Simulation summary

| formula | symmetry | system | theory | remark | surface energy γ [J m-2] |
|---|---|---|---|---|---|
| CaCo2O4 | Pmmn | (021) surface, no spin | r2SCAN+U | may be polar | 2.00 |